Computed values

We ran GGA-PBEsol on Fe25 Ir2 (I4/mmm) (middle pair) and found that its minimum distance between the two iridium atoms is 3.444 Å.